Relaxed structures from a DFT study of Ti on Si's site at the 90° Shockley partial in Si (Fd-3m)

They can include metastable forms and reference structures, such as a clean host or a free molecule. Learned potentials proposed many of the starting structures, and made any amorphous part.

The defect in the dipole's cell (Si575Ti, charge +2), relaxed in r2SCAN:
576
Lattice="18.8433 -18.9121 -0.0004 21.0148 18.9121 -0.0003 0 0 15.3992" pbc="T T T"
Si 16.445 -13.002 0.044
Si 23.081 -12.996 0.046
Si 18.662 -12.213 0.038
Si 25.256 -12.161 0.039
Si 11.925 -9.867 0.028
Si 7.478 -6.667 0.048
Si 9.707 -5.798 0.045
Si 30.71 5.767 0.04
Si 32.939 6.641 0.044
Si 26.257 9.049 -0.001
Si 28.496 9.844 0.028
Si 21.754 12.209 0.036
Si 17.329 13.012 0.029
Si 23.972 12.992 0.047
Si 21.007 -16.158 0.1
Si 16.542 -15.363 0.082
Si 9.697 -3.38 0.068
Si 31.771 -2.861 0.101
Si 5.07 -2.756 0.107
Si 35.34 2.739 0.091
Si 8.651 2.895 0.13
Si 30.7 3.344 0.053
Si 4.344 3.562 0.102
Si 17.213 15.364 0.073
Si 23.87 15.353 0.089
Si 19.402 16.16 0.084
Si 37.902 -0.399 0.158
Si 2.487 0.396 0.19
Si 35.619 0.382 0.193
Si 4.743 -0.399 0.259
Si 31.287 -0.598 0.532
Si 9.096 0.617 0.532
Si 11.365 0.628 1.424
Si 29.03 -0.617 1.462
Si 15.745 -0.396 1.693
Si 26.421 -3.595 1.823
Si 13.148 -3.479 1.824
Si 19.89 -3.543 1.836
Si 28.632 -2.902 1.802
Si 15.447 -2.744 1.821
Si 22.123 -2.74 1.832
Si 22.383 -0.387 1.784
Si 18.006 0.397 1.76
Si 24.627 0.411 1.751
Si 18.284 2.75 1.817
Si 24.959 2.753 1.839
Si 11.779 2.912 1.782
Si 20.521 3.548 1.831
Si 13.992 3.603 1.8
Si 14.051 5.944 1.84
Si 15.289 -9.845 1.928
Si 21.94 -9.85 1.92
Si 28.518 -9.798 1.869
Si 17.52 -9.061 1.918
Si 24.137 -9.044 1.911
Si 30.735 -6.786 1.866
Si 17.553 -6.696 1.878
Si 24.157 -6.699 1.874
Si 13.083 -5.861 1.878
Si 19.784 -5.905 1.872
Si 26.362 -5.931 1.852
Si 27.256 3.495 1.851
Si 20.63 5.909 1.868
Si 27.331 5.869 1.891
Si 16.252 6.727 1.855
Si 22.864 6.696 1.879
Si 9.687 6.799 1.862
Si 16.267 9.08 1.885
Si 22.899 9.061 1.917
Si 11.903 9.812 1.868
Si 25.132 9.84 1.929
Si 18.473 9.858 1.91
Si 18.431 12.215 1.949
Si 17.685 -16.15 2.013
Si 19.889 -15.359 2.014
Si 13.086 -13.025 1.975
Si 19.779 -13.001 1.969
Si 15.312 -12.217 1.963
Si 21.979 -12.206 1.964
Si 10.813 -9.036 1.955
Si 10.827 -6.63 1.958
Si 32.912 -5.965 1.951
Si 6.322 -5.897 1.979
Si 32.848 -3.636 2.013
Si 6.248 -3.523 2.018
Si 34.983 -2.759 2.022
Si 8.47 -2.656 2.028
Si 31.95 2.652 2.014
Si 5.442 2.762 2.037
Si 34.173 3.516 2.004
Si 7.572 3.658 2.042
Si 7.507 5.989 1.971
Si 29.593 6.617 1.954
Si 29.61 9.023 1.955
Si 25.109 12.211 1.965
Si 20.635 13.001 1.962
Si 20.521 15.359 2.003
Si 22.727 16.145 2.017
Si 1.396 -0.407 2.095
Si 38.992 0.399 2.079
Si 34.605 -0.414 2.175
Si 5.816 0.416 2.204
Si 8.094 -0.318 2.39
Si 32.328 0.322 2.371
Si 12.377 -0.307 3.42
Si 28.039 0.316 3.46
Si 25.747 -0.398 3.624
Si 14.671 0.408 3.595
Si 29.643 -3.743 3.745
Si 12.026 -2.651 3.741
Si 25.418 -2.741 3.737
Si 19.073 -0.397 3.7
Si 21.324 0.41 3.714
Si 14.998 2.755 3.72
Si 17.217 3.551 3.744
Si 10.775 3.757 3.733
Si 18.634 -9.844 3.848
Si 25.223 -9.827 3.841
Si 14.166 -9.054 3.848
Si 20.849 -9.052 3.84
Si 27.421 -9.049 3.795
Si 14.195 -6.672 3.809
Si 20.88 -6.691 3.801
Si 27.422 -6.73 3.78
Si 29.641 -6.047 3.777
Si 16.448 -5.906 3.798
Si 23.094 -5.889 3.793
Si 16.547 -3.54 3.755
Si 23.197 -3.531 3.758
Si 18.805 -2.751 3.757
Si 28.394 2.657 3.753
Si 21.604 2.762 3.759
Si 23.863 3.551 3.767
Si 17.316 5.915 3.782
Si 23.968 5.913 3.805
Si 10.778 6.062 3.776
Si 12.998 6.744 3.773
Si 19.537 6.698 3.795
Si 26.221 6.679 3.818
Si 12.999 9.064 3.795
Si 19.568 9.058 3.831
Si 15.196 9.845 3.829
Si 21.785 9.846 3.845
Si 21.007 -16.157 3.946
Si 16.555 -15.354 3.932
Si 16.452 -12.993 3.893
Si 23.081 -12.996 3.895
Si 18.669 -12.207 3.888
Si 25.255 -12.161 3.888
Si 11.928 -9.855 3.88
Si 7.477 -6.664 3.9
Si 9.707 -5.796 3.896
Si 9.698 -3.379 3.918
Si 35.355 2.754 3.941
Si 30.725 3.383 3.906
Si 4.344 3.562 3.95
Si 30.716 5.794 3.892
Si 32.947 6.659 3.895
Si 26.255 9.057 3.854
Si 28.496 9.849 3.881
Si 15.163 12.178 3.872
Si 21.752 12.208 3.882
Si 17.342 13.001 3.884
Si 23.971 12.989 3.894
Si 17.238 15.355 3.935
Si 23.869 15.351 3.934
Si 19.42 16.157 3.942
Si 31.773 -2.879 3.956
Si 5.07 -2.758 3.953
Si 37.945 -0.397 4.023
Si 2.488 0.397 4.02
Si 8.649 2.892 3.98
Si 4.744 -0.401 4.099
Si 35.686 0.399 4.072
Si 31.331 -0.605 4.358
Si 9.093 0.615 4.383
Si 29.078 -0.614 5.304
Si 11.361 0.627 5.276
Si 15.744 -0.395 5.548
Si 28.648 -2.894 5.647
Si 22.425 -0.386 5.625
Si 18.005 0.399 5.618
Si 24.692 0.402 5.58
Si 11.777 2.91 5.634
Si 28.518 -9.796 5.718
Si 30.733 -6.777 5.714
Si 17.557 -6.692 5.728
Si 24.163 -6.693 5.723
Si 13.083 -5.86 5.73
Si 19.789 -5.901 5.721
Si 26.369 -5.923 5.7
Si 26.433 -3.584 5.665
Si 13.147 -3.478 5.676
Si 19.898 -3.539 5.684
Si 15.446 -2.743 5.674
Si 22.134 -2.736 5.678
Si 24.975 2.749 5.682
Si 18.283 2.753 5.669
Si 20.521 3.55 5.687
Si 27.273 3.484 5.683
Si 13.99 3.601 5.654
Si 14.051 5.943 5.697
Si 20.629 5.911 5.721
Si 27.339 5.862 5.735
Si 16.254 6.719 5.717
Si 22.862 6.697 5.734
Si 9.686 6.8 5.712
Si 11.902 9.818 5.717
Si 13.093 -13.018 5.824
Si 19.785 -12.995 5.819
Si 15.319 -12.212 5.813
Si 21.985 -12.201 5.814
Si 15.293 -9.841 5.777
Si 21.945 -9.845 5.77
Si 17.524 -9.058 5.768
Si 10.814 -9.033 5.807
Si 24.142 -9.038 5.761
Si 10.827 -6.628 5.81
Si 32.916 -5.972 5.805
Si 6.32 -5.895 5.83
Si 7.506 5.989 5.821
Si 29.597 6.623 5.807
Si 29.611 9.027 5.808
Si 16.272 9.068 5.76
Si 22.897 9.062 5.77
Si 25.13 9.842 5.784
Si 18.478 9.85 5.762
Si 18.442 12.204 5.801
Si 25.107 12.214 5.818
Si 20.643 12.996 5.814
Si 17.699 -16.144 5.862
Si 19.899 -15.353 5.864
Si 32.853 -3.643 5.867
Si 6.245 -3.522 5.868
Si 34.99 -2.763 5.871
Si 8.467 -2.656 5.879
Si 1.434 -0.405 5.941
Si 39.054 0.411 5.92
Si 31.964 2.663 5.861
Si 5.439 2.762 5.887
Si 34.187 3.524 5.856
Si 7.569 3.657 5.891
Si 20.536 15.353 5.858
Si 22.738 16.144 5.868
Si 34.632 -0.416 6.024
Si 5.805 0.414 6.053
Si 8.086 -0.318 6.241
Si 32.352 0.333 6.197
Si 12.372 -0.308 7.271
Si 28.091 0.319 7.319
Si 14.664 0.406 7.446
Si 19.095 -0.397 7.548
Si 25.789 -0.4 7.477
Si 27.424 -9.043 7.644
Si 27.427 -6.723 7.629
Si 29.646 -6.034 7.63
Si 16.45 -5.905 7.648
Si 23.1 -5.885 7.643
Si 29.652 -3.729 7.598
Si 16.552 -3.54 7.604
Si 23.205 -3.527 7.605
Si 18.813 -2.75 7.606
Si 12.023 -2.652 7.592
Si 25.428 -2.738 7.582
Si 21.36 0.404 7.561
Si 28.412 2.66 7.592
Si 14.996 2.751 7.571
Si 21.616 2.758 7.609
Si 17.216 3.546 7.597
Si 23.88 3.539 7.617
Si 10.774 3.761 7.584
Si 17.319 5.907 7.638
Si 10.778 6.068 7.627
Si 19.536 6.7 7.648
Si 12.996 6.754 7.625
Si 12.996 9.079 7.65
Si 16.458 -12.989 7.742
Si 23.082 -12.994 7.746
Si 18.674 -12.204 7.739
Si 25.257 -12.158 7.739
Si 11.93 -9.857 7.731
Si 18.638 -9.842 7.698
Si 25.226 -9.823 7.691
Si 14.167 -9.055 7.698
Si 20.853 -9.049 7.69
Si 14.197 -6.672 7.659
Si 20.885 -6.688 7.651
Si 9.706 -5.796 7.747
Si 30.724 5.787 7.741
Si 23.973 5.904 7.655
Si 26.227 6.665 7.667
Si 32.952 6.654 7.746
Si 26.257 9.048 7.705
Si 19.569 9.061 7.687
Si 21.786 9.848 7.698
Si 28.495 9.849 7.732
Si 15.189 9.87 7.691
Si 15.15 12.214 7.749
Si 21.754 12.21 7.737
Si 17.346 12.992 7.73
Si 23.972 12.993 7.748
Si 21.008 -16.156 7.799
Si 16.566 -15.349 7.782
Si 7.476 -6.663 7.751
Si 9.695 -3.379 7.769
Si 31.791 -2.886 7.816
Si 5.071 -2.755 7.807
Si 38.006 -0.395 7.845
Si 35.37 2.755 7.787
Si 8.648 2.895 7.83
Si 30.736 3.372 7.76
Si 4.345 3.563 7.802
Si 17.245 15.338 7.779
Si 23.871 15.354 7.79
Si 19.426 16.153 7.788
Si 2.486 0.397 7.886
Si 35.781 0.414 7.868
Si 4.742 -0.399 7.958
Si 31.402 -0.6 8.195
Si 9.089 0.617 8.232
Si 11.359 0.627 9.125
Si 29.14 -0.623 9.17
Si 15.743 -0.397 9.393
Si 24.738 0.389 9.444
Si 26.374 -5.917 9.549
Si 26.438 -3.581 9.511
Si 13.147 -3.479 9.525
Si 19.903 -3.54 9.535
Si 28.651 -2.892 9.51
Si 15.446 -2.745 9.521
Si 22.143 -2.738 9.53
Si 22.451 -0.391 9.484
Si 18.005 0.396 9.458
Si 18.285 2.749 9.518
Si 24.992 2.739 9.539
Si 11.776 2.91 9.483
Si 20.522 3.549 9.532
Si 27.295 3.463 9.53
Si 13.989 3.601 9.502
Si 14.05 5.942 9.544
Si 15.289 -9.85 9.627
Si 21.947 -9.844 9.621
Si 28.522 -9.782 9.57
Si 17.521 -9.063 9.618
Si 24.144 -9.035 9.611
Si 17.556 -6.695 9.578
Si 24.168 -6.69 9.573
Si 30.736 -6.746 9.577
Si 13.083 -5.862 9.579
Si 19.79 -5.903 9.571
Si 27.343 5.848 9.59
Si 20.631 5.91 9.569
Si 29.596 6.619 9.649
Si 16.253 6.719 9.565
Si 22.864 6.696 9.58
Si 9.688 6.811 9.563
Si 16.272 9.069 9.607
Si 22.899 9.061 9.619
Si 11.903 9.843 9.572
Si 25.131 9.841 9.631
Si 18.476 9.857 9.615
Si 17.696 -16.148 9.717
Si 19.897 -15.355 9.717
Si 13.088 -13.043 9.673
Si 19.784 -12.997 9.671
Si 15.315 -12.225 9.662
Si 21.984 -12.201 9.665
Si 10.815 -9.035 9.656
Si 10.827 -6.629 9.66
Si 6.321 -5.894 9.681
Si 32.9 -5.89 9.679
Si 6.246 -3.521 9.72
Si 34.988 -2.797 9.707
Si 8.468 -2.655 9.729
Si 31.986 2.565 9.683
Si 5.442 2.766 9.738
Si 34.19 3.489 9.715
Si 7.572 3.662 9.743
Si 7.51 5.996 9.671
Si 29.611 9.026 9.658
Si 18.437 12.212 9.659
Si 25.109 12.213 9.667
Si 20.64 13 9.667
Si 20.532 15.358 9.712
Si 22.735 16.148 9.722
Si 32.784 -3.536 9.813
Si 1.415 -0.403 9.807
Si 34.822 -0.443 9.812
Si 39.021 0.404 9.799
Si 5.809 0.417 9.907
Si 32.607 0.219 9.973
Si 8.088 -0.317 10.092
Si 12.373 -0.308 11.118
Si 28.127 0.269 11.206
Si 14.667 0.406 11.292
Si 25.438 -2.773 11.449
Si 12.024 -2.651 11.441
Si 19.083 -0.399 11.388
Si 25.805 -0.442 11.364
Si 21.341 0.405 11.393
Si 14.997 2.752 11.419
Si 17.217 3.545 11.443
Si 10.774 3.761 11.433
Si 18.633 -9.847 11.548
Si 25.237 -9.808 11.541
Si 14.163 -9.063 11.548
Si 20.849 -9.054 11.54
Si 27.435 -9.013 11.494
Si 14.194 -6.678 11.508
Si 20.881 -6.692 11.501
Si 27.448 -6.684 11.481
Si 29.664 -5.951 11.483
Si 16.447 -5.91 11.496
Si 23.098 -5.893 11.494
Si 29.717 -3.621 11.464
Si 16.549 -3.543 11.452
Si 23.204 -3.536 11.46
Si 18.809 -2.754 11.452
Si 28.412 2.625 11.46
Si 21.612 2.758 11.453
Si 23.875 3.543 11.458
Si 17.32 5.907 11.485
Si 23.972 5.906 11.5
Si 10.778 6.067 11.475
Si 19.537 6.7 11.496
Si 26.226 6.668 11.512
Si 12.996 6.751 11.471
Si 12.997 9.074 11.492
Si 19.569 9.061 11.536
Si 21.786 9.848 11.547
Si 15.188 9.868 11.533
Si 16.559 -15.36 11.636
Si 16.449 -13 11.595
Si 23.087 -12.988 11.596
Si 18.666 -12.21 11.59
Si 25.263 -12.147 11.588
Si 11.925 -9.866 11.579
Si 7.477 -6.664 11.601
Si 9.706 -5.796 11.596
Si 9.696 -3.379 11.618
Si 31.683 -2.36 11.602
Si 35.365 2.73 11.645
Si 30.757 3.347 11.59
Si 30.717 5.785 11.581
Si 32.95 6.64 11.593
Si 26.257 9.05 11.551
Si 28.495 9.848 11.581
Si 15.144 12.212 11.58
Si 21.754 12.21 11.587
Si 17.337 13.005 11.588
Si 23.972 12.992 11.597
Si 17.232 15.357 11.64
Si 23.87 15.354 11.64
Si 19.418 16.156 11.644
Si 21.01 -16.154 11.651
Si 5.07 -2.754 11.657
Si 37.958 -0.398 11.74
Si 2.486 0.399 11.74
Ti 30.802 0.416 11.688
Si 8.649 2.895 11.68
Si 4.348 3.567 11.652
Si 4.742 -0.398 11.809
Si 35.699 0.381 11.798
Si 9.092 0.617 12.082
Si 11.362 0.627 12.974
Si 15.744 -0.397 13.241
Si 29.095 -0.595 13.256
Si 22.414 -0.392 13.31
Si 18.005 0.396 13.305
Si 24.679 0.396 13.276
Si 11.777 2.911 13.332
Si 28.521 -9.784 13.415
Si 30.731 -6.756 13.402
Si 17.551 -6.701 13.427
Si 24.162 -6.697 13.425
Si 13.082 -5.863 13.428
Si 19.784 -5.908 13.42
Si 26.368 -5.926 13.407
Si 26.438 -3.593 13.392
Si 13.147 -3.48 13.374
Si 19.894 -3.544 13.382
Si 32.748 -3.47 13.447
Si 28.645 -2.887 13.385
Si 15.446 -2.745 13.37
Si 22.131 -2.743 13.377
Si 18.285 2.748 13.366
Si 24.975 2.742 13.377
Si 20.522 3.548 13.379
Si 27.278 3.466 13.393
Si 13.991 3.601 13.35
Si 27.338 5.849 13.429
Si 14.051 5.943 13.391
Si 20.631 5.91 13.418
Si 16.254 6.719 13.412
Si 22.864 6.697 13.428
Si 9.688 6.81 13.409
Si 16.271 9.07 13.449
Si 11.903 9.836 13.41
Si 13.068 -13.064 13.525
Si 19.782 -12.999 13.52
Si 15.299 -12.239 13.513
Si 21.982 -12.204 13.514
Si 15.281 -9.86 13.477
Si 21.943 -9.848 13.47
Si 17.514 -9.07 13.467
Si 10.814 -9.039 13.505
Si 24.141 -9.04 13.461
Si 10.827 -6.632 13.508
Si 6.321 -5.894 13.53
Si 32.871 -5.846 13.461
Si 34.155 3.461 13.546
Si 7.509 5.995 13.52
Si 29.595 6.606 13.505
Si 29.612 9.018 13.502
Si 22.899 9.062 13.467
Si 25.131 9.841 13.479
Si 18.475 9.857 13.464
Si 18.436 12.214 13.506
Si 25.109 12.213 13.516
Si 20.639 12.999 13.516
Si 17.693 -16.15 13.57
Si 19.894 -15.357 13.567
Si 6.247 -3.521 13.569
Si 34.949 -2.751 13.555
Si 8.468 -2.655 13.579
Si 31.922 2.566 13.567
Si 5.442 2.765 13.588
Si 7.572 3.662 13.592
Si 20.529 15.357 13.561
Si 22.733 16.146 13.572
Si 1.416 -0.405 13.659
Si 34.503 -0.423 13.685
Si 39.024 0.403 13.656
Si 32.113 0.155 13.807
Si 5.81 0.417 13.757
Si 8.09 -0.317 13.942
Si 12.376 -0.308 14.968
Si 27.91 0.328 15.071
Si 14.669 0.406 15.142
Si 19.081 -0.399 15.238
Si 25.668 -0.407 15.217
Si 21.338 0.405 15.245
Si 27.421 -9.049 15.345
Si 27.422 -6.732 15.333
Si 29.643 -6.055 15.331
Si 16.446 -5.909 15.346
Si 23.089 -5.895 15.343
Si 29.65 -3.756 15.313
Si 16.548 -3.542 15.302
Si 23.185 -3.539 15.311
Si 18.808 -2.753 15.303
Si 25.401 -2.754 15.296
Si 12.025 -2.652 15.29
Si 28.361 2.651 15.329
Si 14.998 2.752 15.268
Si 21.609 2.758 15.302
Si 17.218 3.545 15.292
Si 23.871 3.544 15.308
Si 10.776 3.762 15.282
Si 17.32 5.906 15.332
Si 23.971 5.907 15.349
Si 10.779 6.068 15.323
Si 19.537 6.699 15.345
Si 12.998 6.753 15.318
Si 12.996 9.077 15.336
Si 18.63 -9.85 15.397
Si 25.223 -9.827 15.391
Si 14.162 -9.061 15.397
Si 20.846 -9.057 15.389
Si 14.193 -6.677 15.357
Si 20.875 -6.696 15.351
Si 26.225 6.668 15.36
Si 19.569 9.061 15.384
Si 21.786 9.847 15.396
Si 15.18 9.89 15.36
Si 15.131 12.243 15.382
